Computed values

Task: estimate the r²SCAN result for Y11Ge10 (I4/mmm).
Answer: formation energy -0.96 eV per atom

Task: estimate the r2SCAN+rVV10 result for GaInTe (P3m1).
Answer: formation energy -0.18 eV per atom

Task: estimate the HSE06+D3 result for GaCdAgTe3 (Cm).
Answer: formation energy -0.34 eV per atom

Task: estimate the HSE06 result for SrGeTeO6 (P312).
Answer: formation energy -1.84 eV per atom

Q: What does r2SCAN+rVV10 give for CaGe2Cl6 (P21/c)?
A: The formation energy is -1.54 eV per atom.

Q: What does r²SCAN give for Mg8Be(AsO3)(As2O7)3(AsO4)·8H2O (P1) (no spin)?
A: The formation energy is -1.71 eV per atom.

Q: What does r²SCAN give for Cu2TbLiP2 (P-3m1)?
A: The formation energy is -0.92 eV per atom.

Task: estimate the r²SCAN result for YLa15Si24O72 (P1).
Answer: formation energy -3.35 eV per atom

Task: estimate the r²SCAN result for pyrite-type GeN2.
Answer: formation energy 0.20 eV per atom

Task: estimate the r²SCAN result for GaY2Si (Amm2).
Answer: formation energy -0.86 eV per atom

Q: What does r²SCAN give for Y15VO32 (Cm) (without spin polarization)?
A: The formation energy is -3.17 eV per atom.

Q: What does r²SCAN give for Hf2CSb (P63/mmc)?
A: The formation energy is -0.83 eV per atom.

Q: What does HSE06 give for V2Zn3O8 (Cmce)?
A: The formation energy is -2.02 eV per atom.

Q: What does r²SCAN give for Hf3AsN (Cmcm)?
A: The formation energy is -1.33 eV per atom.

Q: What does PBEsol give for LaRa3O4 (C2/m)?
A: The formation energy is -2.51 eV per atom.

Task: estimate the r²SCAN result for BiLa7Rb24Sb16O48 (P-3m1).
Answer: formation energy -2.07 eV per atom